First-principles data

crystal; symmetry; method; net magnetic moment μ [μB per atom]
MnCd2I2Cl4; C2/m; r²SCAN+SOC; 0.56
Pd8Co; I4/mmm; HSE06; 0.59